GaAl4N5 (Imm2), on the lattice of InAl4N5; r²SCAN; elastic Debye temperature 853.6 K
Be2Cd3Se5 (Imm2); r²SCAN; elastic Debye temperature 251.5 K